Y3Pt4 (space group R-3, rhombohedral), In_Pt center (site 1 of 3), 1 in 16 | DFT-PBEsol | density of states within about 0.4 eV of the Fermi level 0.507 states/eV per atom